Calculated properties

MACE-MPA-0 (machine-learned potential) predicts that beryllium mercury lead sulfide (BeHg2PbS4) [P-42m] (remark: doubtful: the cell and its end members may not have kept one structure) has a mixing energy relative to BeHg3S4 and BePb3S4 in the P-43m structure of 29.00 meV per atom.